## MnCa5O6 (C2/m)
DFT-HSE06 results
calculated least direct gap: 4.45 eV
energy above competing phases: 22 meV/atom